First-principles data

Calculations on a solid solution of sodium in nickel at a temperature of 700 K with r2SCAN meta-GGA yield a grain-boundary segregation free energy ΔG<sub>seg</sub> of -0.897 eV, a grain boundary segregation energy for the lowest-energy site of -1.015 eV and a solute-induced volume change ΔV per solute atom of 5.850 Å³.
Calculations on a solid solution of manganese in gold at a temperature of 750 K with r2SCAN meta-GGA yield a grain-boundary segregation free energy ΔG<sub>seg</sub> of -0.146 eV, a grain boundary segregation energy for the lowest-energy site of -0.074 eV and a solute-induced volume change ΔV per solute atom of -1.854 Å³.
Calculations on a solid solution of lead in cobalt at a temperature of 500 K with r2SCAN meta-GGA yield a grain-boundary segregation free energy ΔG<sub>seg</sub> of -1.178 eV, a grain boundary segregation energy for the lowest-energy site of -1.489 eV and a solute-induced volume change ΔV per solute atom of 11.805 Å³.
Calculations on a solid solution of palladium in tungsten at a temperature of 400 K with r2SCAN meta-GGA yield a grain-boundary segregation free energy ΔG<sub>seg</sub> of -1.419 eV, a grain boundary segregation energy for the lowest-energy site of -1.925 eV and a solute-induced volume change ΔV per solute atom of -0.604 Å³.
With r2SCAN meta-GGA, we obtain for a solid solution of iridium in molybdenum at a temperature of 550 K a grain-boundary segregation free energy ΔG<sub>seg</sub> of -1.272 eV, a grain boundary segregation energy for the lowest-energy site of -1.775 eV and a solute-induced volume change ΔV per solute atom of -1.421 Å³.
Calculations on a solid solution of hafnium in titanium at a temperature of 700 K with r2SCAN meta-GGA yield a grain-boundary segregation free energy ΔG<sub>seg</sub> of -0.147 eV, a grain boundary segregation energy for the lowest-energy site of -0.167 eV and a solute-induced volume change ΔV per solute atom of 5.187 Å³.
Calculations on Sb in Cu at 600 K with r2SCAN meta-GGA yield a grain-boundary segregation free energy ΔG<sub>seg</sub> of -0.717 eV, a grain boundary segregation energy for the lowest-energy site of -1.094 eV and a solute-induced volume change ΔV per solute atom of 11.550 Å³.
Calculations on Au in Ir at 800 K with r2SCAN meta-GGA yield a grain-boundary segregation free energy ΔG<sub>seg</sub> of -0.674 eV, a grain boundary segregation energy for the lowest-energy site of -1.078 eV and a solute-induced volume change ΔV per solute atom of 2.933 Å³.
Calculations on a solid solution of lithium in cobalt at a temperature of 450 K with r2SCAN meta-GGA yield a grain-boundary segregation free energy ΔG<sub>seg</sub> of -0.244 eV, a grain boundary segregation energy for the lowest-energy site of -0.508 eV and a solute-induced volume change ΔV per solute atom of -0.051 Å³.
Calculations on a solid solution of carbon in aluminum at a temperature of 850 K with r2SCAN meta-GGA yield a grain-boundary segregation free energy ΔG<sub>seg</sub> of -0.461 eV, a grain boundary segregation energy for the lowest-energy site of -0.771 eV and a solute-induced volume change ΔV per solute atom of 6.555 Å³.
Calculations on a solid solution of iron in ruthenium at a temperature of 800 K with r2SCAN meta-GGA yield a grain-boundary segregation free energy ΔG<sub>seg</sub> of -0.357 eV, a grain boundary segregation energy for the lowest-energy site of -0.449 eV and a solute-induced volume change ΔV per solute atom of -1.181 Å³.
With r2SCAN meta-GGA, we obtain for a solid solution of niobium in gold at a temperature of 500 K a grain-boundary segregation free energy ΔG<sub>seg</sub> of -0.151 eV, a grain boundary segregation energy for the lowest-energy site of -0.208 eV and a solute-induced volume change ΔV per solute atom of 0.650 Å³.
With r2SCAN meta-GGA, we obtain for a solid solution of iodine in copper at a temperature of 800 K a grain-boundary segregation free energy ΔG<sub>seg</sub> of -1.227 eV, a grain boundary segregation energy for the lowest-energy site of -1.494 eV and a solute-induced volume change ΔV per solute atom of 16.420 Å³.
With r2SCAN meta-GGA, we obtain for Sr in an hcp Co matrix (T = 800 K) a grain-boundary segregation free energy ΔG<sub>seg</sub> of -1.826 eV, a grain boundary segregation energy for the lowest-energy site of -1.623 eV and a solute-induced volume change ΔV per solute atom of 17.332 Å³.
With r2SCAN meta-GGA, we obtain for a solid solution of strontium in copper at a temperature of 700 K a grain-boundary segregation free energy ΔG<sub>seg</sub> of -1.952 eV, a grain boundary segregation energy for the lowest-energy site of -2.325 eV and a solute-induced volume change ΔV per solute atom of 20.600 Å³.
With r2SCAN meta-GGA, we obtain for a solid solution of germanium in cobalt at a temperature of 700 K a grain-boundary segregation free energy ΔG<sub>seg</sub> of -0.356 eV, a grain boundary segregation energy for the lowest-energy site of -0.437 eV and a solute-induced volume change ΔV per solute atom of 2.526 Å³.